Simulation summary

Crystal, System, Method, Remark, Result
additional gold atom in the amorphous As2Se3 matrix, average of the lowest-energy sites of the cells, DD-PBE0 on r²SCAN geometries, not checked against measurements; a learned potential made the glass; the guest binds to a flaw of the glass in some cells, (+/−) thermodynamic transition level above the valence band edge 0.94 eV
bare Ru(0001), "reaction Ru(tmm)(CO)3 → C7H5O3Ru* + H* (by C-H scission; Ru(tmm)(CO)3 = tricarbonyl(trimethylenemethane)ruthenium) at a full inhibitor layer of ethanol (bound by EtOH → C2H5O* + ½ H2; 5.7 per nm²), less one molecule per cell,, 1.57 nm² cell", r²SCAN+rVV10, "not checked against measurements; the inhibitors move aside, over an unknown barrier", "energy of the transition state with respect to the separated reactants 0.23 eV; activation barrier from the adsorbed state 0.65 eV; ETS(inhibited) − ETS(uninhibited), each at its best site 3.86 eV"
"SiCl4 adsorbed on silanol-terminated α-quartz SiO2(0001), 9.7 geminal Si–OH nm⁻²", molecularly adsorbed at 0.70 per nm², r²SCAN+rVV10, -, shortest nonbonded Cl···Si distance between adsorbate Cl and surface Si 3.81 Å; maximum adsorption-induced Si–Cl bond length change 0.004 Å
wurtzite Al0.67Sc0.33N(0001) film sandwiched between two Pt(111) electrodes under short-circuit boundary conditions, "8 cation planes thick, ordered alloy with zigzag chains of the rarer cation, fcc Pt strained to fit the film, abrupt single-domain model, with 1/3 H added for each outermost cation at its top interface, at the top electrode", RPBE on r²SCAN+rVV10 geometries, the same calculation in r2SCAN+rVV10 missed its lab check; includes any change in the interface's bonding, change in electron barrier height on polarisation reversal (pointing away from the electrode minus towards it) -0.12 eV
gas-phase reaction HfI4 + cyclo[NHSiH2NHSiH2] → Hf(NHSiH2NHSiH2I)I3, second reactant: a molecular model of a silazane ring of two Si; surface modeled: silicon nitride, PW6B95-D3(BJ)//ωB97X-D3(BJ), not checked against measurements; a structure keeps a stray imaginary mode, singlet TS enthalpy relative to isolated reactants (T = 298 K) -21.4 kJ/mol
TiN(111) with a complete O monolayer at the would-be N positions and 1/3 ML of H bound to O, "F atom (bonded to B; accepting an H bond from O; one of 3 alike) of intact adsorbed BF3, adsorbate coverage of 1.08 per nm²", r²SCAN+rVV10, an idealized termination, F-B bond distance 1.39 Å; H···A hydrogen-bond length (accepted from O) 1.76 Å; height above the topmost non-hydrogen atom of the adsorbate-free surface 2.0 Å
bare Mo(110) substrate, "ordered monolayer of the carboxylic acid C12H24O3 (R-COOH → RCOO* + ½ H2, R = 11-hydroxyundecyl)", rev-vdW-DF2, "this kind of calculation missed its lab check; at one density or more, a carboxylate has bent over, and binds through its carbon too", "grafting density giving the lowest per-molecule energy (of 3.58, 4.09 and 4.77) 3.58 molecules/nm²"
ligand-exchange pathway from WOF4 + AlCl3 to WOClF3 + AlCl2F in the gas phase, -, collision-limit rate theory on r²SCAN-D4//ωB97X-D3(BJ), "not checked against measurements; no saddle was found, and the real rate may be far lower", "upper limit to log₁₀ k at 100 °C (high-pressure limit, k in cm³ molecule⁻¹ s⁻¹) -9.7; upper limit to log₁₀ k at 200 °C (high-pressure limit, k in cm³ molecule⁻¹ s⁻¹) -9.6; upper limit to log₁₀ k at 300 °C (high-pressure limit, k in cm³ molecule⁻¹ s⁻¹) -9.6; upper limit to log₁₀ k at 400 °C (high-pressure limit, k in cm³ molecule⁻¹ s⁻¹) -9.6"